First-principles data

crystal & symmetry & system & method & remark & result & measured \\
\hline
CrPI & - & 2D form, double layer, 180° relative rotation, P facing a hollow of the other layer & rev-vdW-DF2 & - & unit-cell parameter a 3.556 Å; mean nearest-neighbour distance 2.501 Å; thickness between the outermost atoms 9.009 Å; centre-to-centre interlayer spacing 5.941 Å & - \\
4H-ZnS & P63mc & - & PBEsol & - & unit-cell parameter a 3.783 Å; unit cell dimension c 12.38 Å; density ρ 4.218 g/cm3; mean nearest-neighbour distance 2.317 Å; avg. distance from S to its 4 NNs 2.318 Å & a = 3.82, c = 12.48 Å (4H); ZnS (hexagonal, P63mc): density = 4.09 g/cm³ \\
Fe-Ni-Co compound Fe$_{2}$Ni$_{2}$Co & P4/m, No. 83 & (1+1) SL & revTPSS & doubtful: the average over energy may be far from the value at the Fermi level itself, and can even change the other way & DOS within ~0.4 eV of E$_{F}$ 0.790 states/eV per atom; spin polarization P close to the Fermi level -47.07 % & - \\
Be$_{2}$Br$_{3}$Cl & Cm, No. 8 & - & GW (G0W0@PBEsol) & - & calculated band gap 7.84 eV & - \\
MoSTe & - & 2D form, double layer, 180° relative rotation, S facing a hollow of the other layer & HSEsol & doubtful & conduction band minimum below the vacuum level 3.29 eV & - \\
Pd-Pt-Bi-Sn compound PdPtBiSn & P3m1, No. 156 & (1+1) SL & PBEsol & - & volume per atom 21.1 Å^3/atom & - \\
CoNiGeSi & Pm, No. 6 & - & PBEsol & - & density ρ 7.403 g/cm3; mean nearest-neighbour distance 2.280 Å; unit-cell parameter a 5.240 Å; b lattice parameter 3.212 Å; unit cell dimension c 5.820 Å; angle between the a and c axes of the conventional cell 90.05 deg & - \\
Ti$_{2}$AlN MAX phase & - & - & PBE & - & unit-cell parameter a 2.995 Å; unit cell dimension c 13.64 Å; density ρ 4.285 g/cm3; mean nearest-neighbour distance 2.272 Å; avg. distance from N to its 6 NNs 2.085 Å & a = 2.99, c = 13.61 Å, density = 4.29 g/cm³ (hexagonal H phase, calculated from lattice parameters) \\
Pt$_{2}$SeTe & - & 2D form, parallel bilayer, Se-on-Te stacking & LDA & doubtful & work function φ 4.78 eV & - \\
CoPtNi4Cu2 & P3m1 & 1 + 1 superlattice & PBEsol & - & density ρ 11.15 g/cm3; mean nearest-neighbour distance 2.456 Å; unit-cell parameter a 2.546 Å; unit cell dimension c 16.34 Å; avg. distance from Co to its 12 NNs 2.503 Å; avg. distance from Pt to its 12 NNs 2.611 Å & - \\
Mn$_{2}$Co$_{2}$SbAs & P$\bar{4}$m2, No. 115 & (2+2) SL & optB86b-vdW & - & DOS within ~0.4 eV of E$_{F}$ 0.599 states/eV per atom; spin polarization P close to the Fermi level 81.81 %; largest single-site spin moment (m$_{max}$) 3.205 μB & - \\
HgGeO3 & R-3c & - & MACE-MPA-0 (machine-learned potential) & - & Voigt–Reuss–Hill shear modulus 77.16 GPa; Hill-averaged Young's modulus 200.5 GPa; stiffness matrix element C11 302.2 GPa; stiffness matrix element C12 131.3 GPa; stiffness matrix element C13 90.22 GPa; stiffness matrix element C33 278.1 GPa & - \\
Ir-Pt compound IrPt & P$\bar{6}$m2, No. 187 & (3+3) SL & PBEsol & - & volume per atom 14.6 Å^3/atom & - \\
anatase hafnia & I4$_{1}$/amd, No. 141 & - & PBEsol & - & density ρ 8.467 g/cm3; mean nearest-neighbour distance 2.048 Å; unit-cell parameter a 3.973 Å; unit cell dimension c 10.46 Å; avg. distance from Hf to its 6 NNs 2.071 Å & HfO2 (phase not stated): density = 10.108 g/cm³ (X-ray diffraction) \\
WSTe & - & sheet & r2SCAN+rVV10 & doubtful & ionization potential 4.49 eV & - \\
Ba$_{2}$CoAgAs$_{2}$ (barium cobalt silver arsenide) & Pmm2, No. 25 & - & MACE-MPA-0 (machine-learned potential) & - & bulk modulus B 43 GPa & - \\
Mg$_{2}$ZnCdTe$_{4}$ (magnesium zinc cadmium telluride) & P$\bar{4}$m2, No. 115 & (2+2) SL & mBJ & - & harmonic mean of the directional hole effective masses 0.454 m_0 & - \\
Cu$_{2}$ZnSnSe$_{2}$S$_{2}$ & P$\bar{4}$, No. 81 & (2+2) SL & PET-MAD-S 1.6 (machine-learned potential) & - & volume per atom 21.5 Å^3/atom & - \\
Li-Ag-Au compound Li$_{2}$Ag$_{3}$Au$_{3}$ & P$\bar{3}$m1, No. 164 & (2+2) SL & PBEsol & - & DOS within ~0.4 eV of E$_{F}$ 0.246 states/eV per atom & - \\
tungsten disulphide (WS$_{2}$) & - & 2D form, parallel bilayer, S-on-W stacking & PBE+D3(BJ) & - & calculated band gap 1.36 eV & - \\
NbWRe2P4 & Pmm2 & 1 + 1 superlattice & revPBE & - & volume per atom 14.9 Å^3/atom & - \\
CsRbSe (cesium rubidium selenide) & P4/mmm, No. 123 & (2+2) SL & PET-OMat-S (machine-learned potential) & - & Voigt–Reuss–Hill shear modulus 5.92 GPa; Hill-averaged Young's modulus 15.39 GPa; Poisson's ratio (Voigt–Reuss–Hill average) 0.300; longitudinal wave velocity of the polycrystalline aggregate 2.459 km s⁻¹; transverse wave speed c$_{T}$ in a polycrystalline solid 1.314 km s⁻¹; θ$_{D}$^el 120.2 K & - \\
Ti$_{4}$P$_{2}$IBr & P$\bar{6}$m2, No. 187 & (2+2) SL & PET-OMat-S (machine-learned potential) & - & volume per atom 18.1 Å^3/atom & - \\
Al1 As2 Ga2 In1 N2 & No. 7 & superlattice period 2 + 2 & MACE-MPA-0 (machine-learned potential) & - & heat of formation -0.30 eV/atom & - \\
HfZrSO & P3m1, No. 156 & (1+1) SL & MACE-MPA-0+D3(BJ) (machine-learned potential) & - & Γ-point frequency of the computational cell's topmost phonon branch 340.1 cm^-1 & - \\
platinum diselenide (PtSe$_{2}$) & - & 2D form, parallel bilayer, Se-on-Pt stacking & WC & - & ionization potential 5.13 eV & - \\
YNiC$_{2}$ (yttrium nickel carbide) & Amm2, No. 38 & - & PBE & - & heat of formation -0.41 eV/atom & - \\
Co-Pt-Al compound CoPtAl$_{2}$ & P2$_{1}$, No. 4 & - & PBEsol & - & magnetic moment per atom 0.14 μ_B/atom & - \\
wurtzite gallium(III) nitride & - & - & LDA & - & harmonic mean of the directional hole effective masses 0.381 m_0 & hole mass = 0.6 m_e (density-of-states) \\
PbHgTe2 & - & sheet, two layers, parallel, Te over Te & r2SCAN+D3(BJ) & doubtful & ionization potential 5.30 eV & - \\
GaBP$_{2}$O$_{8}$ & P$\bar{4}$, No. 81 & (1+1) SL & SevenNet-0+D3(BJ) (machine-learned potential) & - & bulk modulus B 42 GPa & - \\
MoWGe2Si2 & P4mm & 1 + 1 superlattice & AM05 & - & DOS within ~0.4 eV of E$_{F}$ 0.205 states/eV per atom & - \\